{"formula": "bare amorphous Al2O3", "case": "reaction HfCl4 → HfCl3* + Cl*, 1.11 nm² cell, gas at 10 Pa", "xc": "transition-state theory on HSE06-D3(BJ)//r²SCAN+rVV10", "remark": "r2SCAN+rVV10 missed its lab check on sticking probabilities; one patch of a glass that a learned potential made; the product can fall back, so it assumes a further step that takes 1 s", "log10 of the site-normalised net rate (s⁻¹) at 150 °C, parallel reactions not considered": 2.3, "log10 of the site-normalised net rate (s⁻¹) at 250 °C, parallel reactions not considered": 1.9, "log10 of the site-normalised net rate (s⁻¹) at 350 °C, parallel reactions not considered": 1.6, "log10 of the site-normalised net rate (s⁻¹) at 450 °C, parallel reactions not considered": 1.4}
{"formula": "β-Si3N4(0001) with 6.0 OH and 6.0 NH per nm²", "case": "reaction Mo(MeCp)(CO)2(NO) → Mo(MeCp)(CO)(NO)* + CO (Mo(MeCp)(CO)2(NO) = dicarbonyl(methylcyclopentadienyl)(nitrosyl)molybdenum), 1.50 nm² cell, gas at 10 Pa", "xc": "transition-state theory on r²SCAN+rVV10", "remark": "this method missed its lab check on sticking probabilities; a lower path may exist; the slab has a lower form; with estimated vibrations", "log10 of the site-normalised net rate (s⁻¹) at 150 °C, parallel reactions not considered": -11.5, "log10 of the site-normalised net rate (s⁻¹) at 250 °C, parallel reactions not considered": -9.6, "log10 of the site-normalised net rate (s⁻¹) at 350 °C, parallel reactions not considered": -8.2, "log10 of the site-normalised net rate (s⁻¹) at 450 °C, parallel reactions not considered": -7.2}
{"formula": "amorphous SiO₂ with 4.1 OH per 100 Å² of surface", "case": "reaction WF6 → WF5* + F* at a full inhibitor layer of acetic acid (bound by AcOH + OH* → C2H3O2* + H2O; 3.4 per nm²), less one molecule per cell,, surface cell area 1.45 nm², p = 10 Pa", "xc": "transition-state theory on r²SCAN+rVV10", "remark": "not checked against measurements; one patch of a glass that a learned potential made; the product can fall back, so it assumes a further step that takes 1 s; the slab has a lower form; with estimated vibrations", "log10 of the site-normalised net rate (s⁻¹) at 250 °C, parallel reactions not considered": -12.5, "log10 of the site-normalised net rate (s⁻¹) at 400 °C, parallel reactions not considered": -12.9, "log10 of the site-normalised net rate (s⁻¹) at 550 °C, parallel reactions not considered": -13.2}
{"formula": "amorphous HfO₂ with 6.7 OH per 100 Å² of surface", "case": "reaction [C5H7O2]* + Hf(NMe2)4 → NMe2* + [C5H7O2]Hf(NMe2)3* (Hf(NMe2)4 = tetrakis(dimethylamido)hafnium) at a full inhibitor layer of acetylacetone (enol) (bound by Hacac + OH* → C5H7O2* + H2O; 3.3 per nm²), less one molecule per cell,, surface cell area 1.19 nm², p = 10 Pa", "xc": "transition-state theory on r²SCAN+rVV10", "remark": "not checked against measurements; from a constrained structure, not a true saddle; one patch of a glass that a learned potential made; other bonds change too; the constraint may raise the top; the product can fall back, so it assumes a further step that takes 1 s; with estimated vibrations", "log10 of the site-normalised net rate (s⁻¹) at 150 °C, parallel reactions not considered": -21.2, "log10 of the site-normalised net rate (s⁻¹) at 250 °C, parallel reactions not considered": -21.1, "log10 of the site-normalised net rate (s⁻¹) at 350 °C, parallel reactions not considered": -21.0}
{"formula": "W(110) (clean surface)", "case": "reaction [C5H7O2]* + WCl5 → Cl* + [C5H7O2]WCl4* at a full inhibitor layer of acetylacetone (enol) (bound by Hacac → C5H7O2* + ½ H2; 2.7 per nm²), surface cell area 1.48 nm², p = 10 Pa", "xc": "transition-state theory on r²SCAN+rVV10", "remark": "not checked against measurements; from a constrained structure, not a true saddle; the adsorbed precursor is ionized, so this holds only at about one per cell; the product can fall back, so it assumes a further step that takes 1 s; the top may be a constrained point on the way into the layer; with estimated vibrations", "log10 of the site-normalised net rate (s⁻¹) at 250 °C, parallel reactions not considered": -5.5, "log10 of the site-normalised net rate (s⁻¹) at 400 °C, parallel reactions not considered": -7.4, "log10 of the site-normalised net rate (s⁻¹) at 550 °C, parallel reactions not considered": -8.5}
{"formula": "Ru(0001) (clean surface)", "case": "reaction Et2S → C2H5S* + C2H5* (Et2S = diethyl sulfide), surface cell area 1.01 nm², p = 10 Pa", "xc": "transition-state theory on r²SCAN+rVV10", "remark": "this method missed its lab check on sticking probabilities; a lower path may exist; with estimated vibrations", "log10 of the site-normalised net rate (s⁻¹) at 150 °C, parallel reactions not considered": 3.7, "log10 of the site-normalised net rate (s⁻¹) at 250 °C, parallel reactions not considered": 4.4, "log10 of the site-normalised net rate (s⁻¹) at 350 °C, parallel reactions not considered": 4.3, "log10 of the site-normalised net rate (s⁻¹) at 450 °C, parallel reactions not considered": 4.2}
{"formula": "m-ZrO₂(1̄11) hydroxylated with 4.5 bridging OH nm⁻²", "case": "reaction O-H* + MoO2Cl2 → O-MoO2Cl* + HCl at a full inhibitor layer of acetic acid (bound by AcOH + OH* → C2H3O2* + H2O; 4.5 per nm²), less one molecule per cell,, surface cell area 1.33 nm², p = 10 Pa", "xc": "transition-state theory on rev-vdW-DF2//r²SCAN+rVV10", "remark": "not checked against measurements; with estimated vibrations", "log10 of the site-normalised net rate (s⁻¹) at 250 °C, parallel reactions not considered": 1.1, "log10 of the site-normalised net rate (s⁻¹) at 400 °C, parallel reactions not considered": 1.6, "log10 of the site-normalised net rate (s⁻¹) at 550 °C, parallel reactions not considered": 1.0}
{"formula": "Cu(111) (clean surface)", "case": "reaction HfCp(NMe2)3 → C11H22HfN3* + H* (by C-H scission; HfCp(NMe2)3 = (cyclopentadienyl)tris(dimethylamido)hafnium) at a full inhibitor layer of pivalic acid (bound by tBuCOOH → C5H9O2* + ½ H2; 3.4 per nm²), less one molecule per cell,, surface cell area 1.48 nm², p = 10 Pa", "xc": "transition-state theory on r²SCAN+rVV10", "remark": "not checked against measurements; an unconfirmed saddle; assumes that the H is carried off; the inhibitors move aside, over an unknown barrier; with estimated vibrations", "log10 of the site-normalised net rate (s⁻¹) at 150 °C, parallel reactions not considered": -3.3, "log10 of the site-normalised net rate (s⁻¹) at 250 °C, parallel reactions not considered": -3.1, "log10 of the site-normalised net rate (s⁻¹) at 350 °C, parallel reactions not considered": -3.0}
{"formula": "Mo(110) (clean surface)", "case": "reaction MeSH → SMe* + H* (by S-H scission; MeSH = methanethiol), surface cell area 1.12 nm², p = 10 Pa", "xc": "transition-state theory on rev-vdW-DF2//r²SCAN+rVV10", "remark": "this method missed its lab check on sticking probabilities; with estimated vibrations", "log10 of the site-normalised net rate (s⁻¹) at 150 °C, parallel reactions not considered": 4.6, "log10 of the site-normalised net rate (s⁻¹) at 250 °C, parallel reactions not considered": 4.5, "log10 of the site-normalised net rate (s⁻¹) at 350 °C, parallel reactions not considered": 4.5, "log10 of the site-normalised net rate (s⁻¹) at 450 °C, parallel reactions not considered": 4.5}